DFT results

When Tc-site Fe in CsCl-type VTc (on 1 of 16 sublattice sites) is calculated with PET-OMat-S (machine-learned potential), the substitutional energy is 0.53 eV. When Mn-site Zn in tetragonal CrMnAs (P4/nmm, no. 129) (on 1 of 8 sublattice sites) is calculated with SevenNet-0 (machine-learned potential) (remark: doubtful), the substitutional energy is 0.42 eV. When Ta-site In in cubic Ba2TaRuO6 (Fm-3m, no. 225) (on 1 of 4 sublattice sites) is calculated with MACE-MPA-0 (machine-learned potential), the substitutional energy is 5.59 eV. We ran HSE on Ti-site Zr (next to 6 V) in trigonal Ti5V7 (P-3m1, no. 164) (on 1 of 15 sublattice sites) (remark: doubtful: the cells may differ in a second way, such as a distortion that only some of them made, so their differences needn't come from the stated change) and found that its substitutional energy is -0.01 eV. When Sc-site Hf (14-fold site) in cubic Sc2Pd (Fd-3m, no. 227) (on 1 of 16 sublattice sites) is calculated with SevenNet-0+D3(BJ) (machine-learned potential), the substitutional energy is 0.50 eV. When Pt-site Ag in tetragonal Y2Pt2Sn (P4/mbm, no. 127) (on 1 of 12 sublattice sites) is calculated with optB88-vdW (remark: doubtful: it includes the strain energy of another functional's geometry), the substitutional energy is 1.54 eV. When Te-site I (site 3 of 4) in trigonal HfSnTe4 (P3m1, no. 156) (on 1 of 16 sublattice sites) is calculated with TM (remark: doubtful: it includes the strain energy of another functional's geometry), the substitutional energy is -0.29 eV. When In substituting for Sn in Nb3Mo3SnGe (R3) (1 in 4) is calculated with r2SCAN+SOC, the substitutional energy is 0.56 eV. When Ca-site Ba (next to 6 Ge) in hexagonal CaInGe (P6_3/mmc, no. 194) (on 1 of 12 sublattice sites) is calculated with r²SCAN, the substitutional energy is -0.28 eV. When Ti-site Ni in NiAs-type titanium monoselenide (P6_3/mmc, no. 194) (on 1 of 18 sublattice sites) is calculated with AM05 (remark: doubtful: it includes the strain energy of another functional's geometry), the substitutional energy is 2.33 eV. When S-site As in 1T-tin disulfide (on 1 of 18 sublattice sites) is calculated with rev-vdW-DF2, the substitutional energy is 1.94 eV. When Se substituting for Ti in tetragonal SrTiO3 (I4/mcm) (1 in 8) is calculated with DFT-LDA (remark: doubtful: it includes the strain energy of another functional's geometry), the substitutional energy is 8.39 eV. When Ge-site Al (site 3 of 3) in orthorhombic Sr2PtCu3Ge4 (C222, no. 21) (on 1 of 12 sublattice sites) is calculated with HSE, the substitutional energy is -0.02 eV. When Fe-site Al in tetragonal Fe2PtNi (I4/mmm, no. 139) (on 1 of 16 sublattice sites) is calculated with PET-OMat-S (machine-learned potential), the substitutional energy is -1.30 eV. We ran HSE on Nb-site vanadium in L10 NbIr (on 1 of 16 sublattice sites) and found that its substitutional energy is -0.09 eV. When Mo-site Nb in orthorhombic TaWMo2Se8 (Imm2, no. 44) (on 1 of 4 sublattice sites) is calculated with MACE-MPA-0 (machine-learned potential) (remark: doubtful: it includes the strain energy of another functional's geometry), the substitutional energy is -0.37 eV.